First-principles data

At the WC level, Ga replacing Si (Ga_Si) (next to 4 Si) in cubic ordered Sn0.125Si0.875 (space group P-43m) (site fraction 1/28) (remark: doubtful: it includes the strain energy of another functional's geometry) shows a ΔE_sub of 0.3 eV.
According to PBEsol+D3, Si replacing Al (Si_Al) (site 2 of 2) in monoclinic ordered AlAs0.5Sb0.5 (space group P2) (site fraction 1/12) (remark: doubtful: it includes the strain energy of another functional's geometry) has a ΔE_sub of 1.4 eV.
At the r²SCAN+D4 level, O replacing Cl (O_Cl) in orthorhombic CsHClF (space group Ima2) (site fraction 1/8) (remark: doubtful: it includes the strain energy of another functional's geometry) shows a ΔE_sub of 2.2 eV.
According to PET-MAD-S 1.6 (machine-learned potential), Y substituting for Mg in MgZn3O4 (space group P3m1) (1 in 4) has a ΔE_sub of -0.8 eV.
According to DFT (PBE), Co replacing Ni (Co_Ni) in half-Heusler ScNiSb (space group F-43m) (site fraction 1/8) has a ΔE_sub of 0.6 eV.
At the DFT (PBEsol) level, O replacing S (O_S) in rhombohedral LiScS2 (space group R-3m) (site fraction 1/26) shows a ΔE_sub of -2.0 eV.
According to r²SCAN+rVV10, Bi replacing Sb (Bi_Sb) (site 1 of 2) in hexagonal GeSb4Te7 (site fraction 1/16) has a ΔE_sub of -0.3 eV.
According to DFT (PBEsol), Br replacing Cl (Br_Cl) (site 2 of 2) in trigonal Mg4AsCl5 (space group P31m) (site fraction 1/15) has a ΔE_sub of 0.5 eV.
At the PW91 level, Sb replacing Si (Sb_Si) in cubic Sc4Ir7Si6 (space group Im-3m) (site fraction 1/12) (remark: doubtful: it includes the strain energy of another functional's geometry) shows a ΔE_sub of 1.0 eV.
According to MACE-MPA-0 (machine-learned potential), Nb replacing Ti (Nb_Ti) in anatase TiO2 (site fraction 1/10) has a ΔE_sub of 1.5 eV.
According to DFT (PBEsol), Cd replacing Al (Cd_Al) in rhombohedral ordered Ga0.5Al0.5N (space group R3m) (site fraction 1/7) has a ΔE_sub of 5.6 eV.
According to vdW-DF-cx, P replacing S (P_S) in monoclinic ordered MgS0.5Se0.5 (space group C2/m) (-2.4% biaxial strain in the (11-20) plane (cubic {110}), 1 in 9 substituted) (remark: doubtful: it includes the strain energy of another functional's geometry) has a ΔE_sub of 3.2 eV.
According to PET-OMat-S (machine-learned potential), Ga replacing Ag (Ga_Ag) (9-fold site) in trigonal MgYAg (space group P31m) (site fraction 1/9) has a ΔE_sub of -0.7 eV.
At the MACE-MPA-0 (machine-learned potential) level, Bi substituting for S (next to 1 Cd and 3 Zn) in Cd3Zn2S3Se2 (space group Cm) (1 in 9) shows a ΔE_sub of 2.3 eV.
According to DFT (PBEsol), Cu replacing Mg (Cu_Mg) in rhombohedral Mg2Mn3AlSe8 (space group R-3m) (site fraction 1/4) has a ΔE_sub of 1.5 eV.
According to DFT (PBE), Pb substituting for Li in rock-salt LiCl (space group Fm-3m) (1 in 16) (remark: doubtful: it includes the strain energy of another functional's geometry) has a ΔE_sub of 5.2 eV.